First-principles data

compound, symmetry, system, method, remark, result
wurtzite GaN, P6_3mc, "H at an interstitial site paired with an In atom occupying a Ga lattice site, charge +1, atom: Ga with 4 N at 1.91 to 2.04 Å, 2.1 Å from the defect", PBEsol ΔSCF on r2SCAN geometries, "such values missed their lab check, which had only other elements", ΔE_B(Ga 2p) relative to the perfect crystal 0.72 eV
monoclinic Ga2O3, -, "H at an interstitial site paired with a Li atom occupying a Ga lattice site, charge +1, spin 1, on the Ga site with 4 O at a mean 1.84 Å, about Cs symmetry, nucleus: Li with 4 O at 1.84 to 1.96 Å and 1 H at 2.11 Å, part of the defect, 1.88 Å from the atom with the most spin", r2SCAN on HSE06 geometries, -, isotropic hyperfine constant a(⁷Li) -3.25 MHz; ⁷Li dipolar hyperfine coupling T (A∥ = a_iso + 2T) 1.38 MHz; nuclear quadrupole coupling constant of lithium-7 0.17 MHz; net unpaired spin inside the atomic Voronoi polyhedron -0.008 electrons
adsorbate-free Ge(001)-(2×1), -, "reaction In (adatom) + Ge (top layer) → In (top layer) + Ge (adatom) (an adatom's exchange into the top layer), periodic surface cell, 2.56 nm²", transition-state theory on RPBE//r2SCAN+rVV10, "not checked against measurements; may be too high, as neighbouring dimers tilt alike at a saddle", base-10 logarithm of the barrier-crossing rate constant in s⁻¹ at 300 °C 3.2; base-10 logarithm of the barrier-crossing rate constant in s⁻¹ at 400 °C 4.7; base-10 logarithm of the barrier-crossing rate constant in s⁻¹ at 500 °C 5.7
adsorbate-free Mo(110), -, "band of the symmetric Mo-C stretch of CH bonded to two C and Mo (mixed with the symmetric Mo-C stretch of CH bonded to two C and two Mo; one mode per cell) at the reacting site after the step C5H5* → C5H4* + H* (earlier: Cp is adsorbed alone), supercell cross-section 1.1 nm²", r2SCAN+rVV10, not checked against measurements; the product may have lower forms, absolute IR intensity A per cell (E-field perpendicular to the surface) 1.0 km/mol
cubic diamond (C), -, Zn at an interstitial site, HSE06, a lower state may be missing; the host's gap may be too narrow; this method missed its lab check, (0/+2) thermodynamic transition level above the valence band edge 1.46 eV; (0/+2) thermodynamic transition level below the conduction band edge 3.83 eV
"AlN:Li,V (8.33 and 8.33 cat%, respectively), layered hexagonal structure with the layers fixed flat", -, "0 GPa, Al40Li4V4N48 quasirandom supercell, single configuration", r2SCAN+rVV10, -, cell volume divided by the number of cation sites 19.60 Å³; axial ratio 1.263
"(100)-oriented Si0.5Ge0.5 with a bare surface (tilted dimers, p(2×2) superstructure)", -, "surface Si atom (bonded to Si and 2 Ge, and to O of the adsorbate; 0.6 Å below the adsorbate-free surface's top heavy atom) beside intact adsorbed O2, adsorbed at a surface density of 0.82 × 10¹⁴ per cm²", r2SCAN on r2SCAN+rVV10 geometries, "one random arrangement of the alloy; at best metastable, as a reacted form is lower", "atoms-in-molecules (AIM) charge on Si in the ground state 0.91 e; Bader atomic charge q(Si) in the core-hole final state, hole charge counted 0.10 e"
"initially bare Ag(111), after adsorbing 1.2 S per nm²", -, "removal of one surface atom as Ag(g), 0.86 nm² cell", RPBE//r2SCAN+rVV10, not checked against measurements; an upper bound, "energy required for removal at the least strongly held site found, any ligands being taken from the surface 2.20 eV"
ruthenium oxide (RuO2), P4_2/mnm, interstitial S diffusion, r2SCAN, "not checked against measurements; run without spin, though r2SCAN would give the crystal moments; a lower path may have been missed", E_m along [001] (no ZPE) 1.71 eV; ZPE-corrected diffusion barrier along [001] 1.64 eV
hafnium zirconium oxide (HfZrO4), Pc, "Ga atom occupying a Hf lattice site paired with a C atom occupying an O lattice site, polar orthorhombic phase, Hf and Zr in alternate (001) planes, charge -3, on the O site with 2 Hf at 2.12 to 2.24 Å and 2 Zr at 2.15 to 2.26 Å, atom: Zr with 6 O at 2.11 to 2.30 Å and 1 C at 2.15 Å, 2.2 Å from the defect", HSE06 ΔSCF on r2SCAN geometries, "such values missed their lab check, which had only other elements", ΔE_B(Zr 3d) relative to the perfect crystal -1.84 eV
amorphous In-Zn oxide (In:Zn = 1:2), -, "In atom (bonded to 4 O; 3.68 Å from the defect) at an O vacancy holding two H (charge +2; as one H on metal and a hydroxyl; the missing O was bonded to 1 In and 3 Zn; nearest metals Zn at 1.7 Å, In at 1.9 Å, Zn at 2.2 Å, Zn at 2.7 Å and In at 3.3 Å)", HSE06 on r2SCAN geometries, "such values missed their lab check, which had only other elements; a learned potential made the glass; the sign means little, as η is near 1", ¹¹⁵In quadrupolar coupling constant C_Q 193 MHz
a bilayer of H-WSTe (Te-W-S from the bottom) on H-WSTe (S-W-Te from the bottom) in AbA CbC stacking, -, "sites lettered from the bottom, anions in capitals", r2SCAN+rVV10, not checked against measurements, ΔE_tot w.r.t. AbA BaB stacking 43.45 meV per unit cell; vertical distance between the nearest atomic planes of adjacent layers 3.904 Å; rigid-layer shear mode frequency 5.2 cm⁻¹; rigid-layer breathing mode frequency 21.9 cm⁻¹
"SiC (polytype 3C, space group F-43m, dopant Ti, C-site dopant occupancy 6.25%, concentration 3.0×10²¹ cm⁻³)", -, "without spin-orbit coupling, r2SCAN cell size and shape kept as before doping, periodically spaced neutral dopants, local point group 3m", LAK on r2SCAN geometries, not checked against measurements; the valence band edge is ill-defined, computed mean energy of the Ti d level in the gap (above the valence band edge) 1.38 eV; computed bottom of the Ti d level in the gap (above the valence band edge) 0.880 eV; computed top of the Ti d level in the gap (above the valence band edge) 2.11 eV; filling of the Ti d level in the gap 100 %; share on Ti of the Ti d level in the gap 46 %
dissociation of bis(trimethylsilyl)amide from SiCl3(hmds) in the gas phase, -, hmds: bis(trimethylsilyl)amido, ωB97M-V//ωB97X-D3(BJ), not checked against measurements, dissociation energy at 0 K 4.91 eV
3-atom gold cluster supported on clean CoSi2(111) with Si-Co-Si trilayer termination, -, most stable structure that is 3D or stands on the surface, r2SCAN+rVV10, -, closest Au···Au contact within the cluster 2.61 Å; nearest-neighbor distance to a surface Si atom 2.49 Å; Q_Bader of the cluster -0.74 e; Hirshfeld-partitioned net spin moment on the supported cluster 0.0 μB; energy to detach the cluster from the support with its shape held frozen (positive if bound) 6.55 eV
titanium silicide (TiSi2), Fddd, "Sb atom occupying a Ti lattice site, element-rich limits at μ_i = μ_i(pure element) or where a vacancy formation energy reaches zero, other compounds neglected", PBEsol on r2SCAN geometries, not checked against measurements, "Sb impurity formation energy in the Ti-rich limit, referenced to bulk Sb 5.22 eV; Sb impurity formation energy in the Si-rich limit, referenced to bulk Sb 3.21 eV"
"SiO2(101) (α-cristobalite, 4.9 single silanols/nm²)", -, "band of the C-H stretch of CH bonded to two C and Hf (5 modes per cell) at the reacting site before the step O-Hf(C5H5)(NMe2)(OH)* + H2O → O-Hf(C5H5)(OH)2* + HNMe2 (earlier: HfCp(NMe2)3 binds at O-H and loses NMe2 as HNMe2, then H2O replaces the grafted group's NMe2 with OH, releasing HNMe2), supercell cross-section 1.6 nm²", PBEsol, not checked against measurements, absolute IR intensity A per cell (E-field perpendicular to the surface) 2.2 km/mol
first intermediate in the cleavage of the Si–Ge bond of the SiGe cluster model Si(GeH3)(SiH3)(OH)-GeH3 by OH⁻ in water, -, "3 further explicit waters, etchant at 1 mol/L, associative path; at this point: adduct", B3LYP-D4/C-PCM, -, d(Si–Ge) for the bond to the leaving group 2.627 Å
amorphous ZrO2, -, "reaction Zr-O + H2S → Zr-SH + H-O of one molecule with one Zr-O bond, at one 1.96 Å bond picked for a low product, with the attacked Zr bonded to 6 O, and the leaving O to 2 Zr at an angle of 146° to the bond", r2SCAN+rVV10, a learned potential made the glass, computed E_g(Γ) before the molecule arrives 4.16 eV; computed reactant-state energy gap of the cell at the Gamma point (molecule alongside) 3.71 eV; computed electronic gap of the cell at k = 0 in the transition state (TS) 3.64 eV; computed cell bandgap at the Γ point after the reaction 3.40 eV
zinc-blende InP, F-43m, "Sb on In's site, net spin 1 μB at charge +1 and 0 μB at charge 0", HISS, -, "ΔQ in the one-dimensional configuration coordinate diagram (+1/0) 1.83 amu^½ Å; max. atomic displacement, +1/0 0.10 Å"
reaction Ru(chd)(CO)3* → Ru(CO)3* + chd* on Al-terminated RuAl(100) precovered with 14.9 Al per nm², -, "1.61 nm² cell, chd: 1,3-cyclohexadiene", RPBE//rev-vdW-DF2, the layer is metastable; DFT didn't follow the whole path, transition-state energy referenced to the vapor-phase reactant 1.81 eV
wurtzite ZnO, P63mc, "Na on Zn's site next to interstitial Li, charge 0, Cs symmetry, local vibrational mode: the highest of 2", r2SCAN, the structure may be metastable in r2SCAN, proportion of the vibrational mode's kinetic energy localised on the lithium of the defect 0.62; fraction of the mode's kinetic energy on an O atom 1.86 Å from the defect's Li (larger fraction of 2 such atoms) 0.15; fractional contribution to the mode's kinetic energy from the smaller contributor of 2 oxygen atoms 1.86 Å from the defect's lithium 0.13; vibration angle of the defect's Li atom with respect to the c-axis 90 deg
a shorted capacitor of polar (Pca21) Hf0.5Zr0.5O2 (001) between Ta-ended TaN(111) electrodes, -, "8 cation planes thick, ordered alloy, rock-salt TaN strained to fit the film, abrupt single-domain model, polarization counted from cubic fluorite, with 1/2 O removed for each outermost cation at its top interface, at the bottom electrode", LDA on r2SCAN+rVV10 geometries, the same calculation in r2SCAN+rVV10 missed its lab check; an electrode reconstructed; includes any change in the interface's bonding, change in the interfacial barrier E_C − E_F on ferroelectric switching (P away from minus toward the electrode) -0.79 eV
2H-AlN, -, "Ir atom occupying an Al lattice site, charge -1, spin 3/2, about C3v symmetry, nucleus: Ir with 4 N at 2.10 to 2.14 Å, part of the defect and with the most spin", PBEsol on HSE06 geometries, "transition-metal guests' couplings missed their lab check; much of the isotropic part may be the PAW potential's error; the PAW potential made test molecules' isotropic parts too large; the orbital term is left out, and may be large; the isotropic part lacks core polarization", isotropic hyperfine constant a_iso of iridium-193 -28.3 MHz
"fluorinated bixbyite Y2O3(111), with 3.1 F per nm²", -, "reaction Y* + 3 F* + 3 SiI4(g) → Y vacancy + YI3(g) + 3 SiFI3(g) at a top Y atom (originally bonded to 3 O and 3 F), 1.94 nm² cell", ωB97M-V//r2SCAN+rVV10, r2SCAN+rVV10 missed its lab check on which materials etch, ΔE_rxn per atom removed (overall reaction) 7.59 eV
the gas-phase protolysis Si(CH3)3(N(CH3)2) + PH3 → CH3N(CH3)Si(CH3)2PH2 + CH4, -, -, r2SCAN-D4//ωB97X-D3(BJ), the same calculation in ωB97M-V missed its lab check on activation energies, ΔH‡(298 K) relative to separated reactants on the singlet surface 240.0 kJ mol⁻¹
reaction Ni(dmap)2* → Ni(CH3N(CH3)CHCH(CH3)O)(dmap)* + H* on Ni/Si-terminated NiSi(111) precovered with 2.6 N(CH3)2 per nm², -, "1.54 nm² cell, dmap: 1-dimethylamino-2-propoxide", r2SCAN+rVV10//rev-vdW-DF2, "the same calculation in rev-vdW-DF2 missed its lab check on clean surfaces' barriers; the layer rearranges into a higher form than its reference, and a lower one may exist; any barrier to entering the layer is left out", transition-state energy referenced to the vapor-phase reactant -0.65 eV
HCOO on the COD-covered Ru(0001) surface (1.3 COD nm⁻²), -, "1.59 nm² cell, cod: 1,5-cyclooctadiene", RPBE//rev-vdW-DF2, the same calculation in rev-vdW-DF2 missed its lab check on clean surfaces; the clean surface's cell may differ in width, change in E_ads with respect to the pristine surface (positive = less strongly bound) 0.00 eV
"N substituting for O, with H added, near the a-Al2O3/a-InGaZnO4 interface", -, "depth in a-InGaZnO4 = 6.5 Å, relative to interface 1", HSE06, one site in one model; the passivant doesn't stay bonded at the defect; this method missed its lab check, "A_iso(14N) of the atom with the highest spin population, q = +3 32.7 MHz"
"F-substituted 2H-WSe2 (P63/mmc, 1% of Se replaced, N_F = 3.2×10²⁰ cm⁻³)", -, "bulk layered material, dopants in the neutral charge state, periodically repeated, pristine-host r2SCAN+rVV10 cell, Cs (m) point symmetry at the dopant site, without SOC", LAK on r2SCAN+rVV10 geometries, "not checked against measurements; another form is close in energy, and other methods may prefer it", "energy of the conduction valley at 0.25 of the way from K to H relative to the band edge in the undoped host 0.261 eV; Δ(E_valley − E_CBM) on doping for the conduction valley at fraction 0.25 from K toward H -0.018 eV; depth of the K valence valley below the VBM, undoped host 0.222 eV; Δ(E_VBM − E_K) of the valence valley at K on doping 0.002 eV"
bare β-Si3N4(10-10), -, "Cl atom (bonded to Si) of intact adsorbed SiH2Cl2, coverage 0.76 per nm²", HSE06 ΔSCF on r2SCAN+rVV10 geometries, "not checked against measurements; at best metastable, as a reacted form is lower", "E_B(Cl 2p3/2) − E_B(Cl 2p3/2, Cl bonded to Si in SiH2Cl2 gas) -0.12 eV"
H-terminated Si(110) (one H per surface Si atom), -, "etch step (*Si)Si(OH)3 + H2O(g) → *SiH + Si(OH)4(g) (H2O breaking the last Si-Si back bond; once the site has reacted with 2 H2O), supercell cross-section 1.25 nm²", r2SCAN+rVV10, this method missed its lab check on barriers; may include the relief of strain in an etched pit, energy barrier for the back reaction from the adsorbed product complex 3.51 eV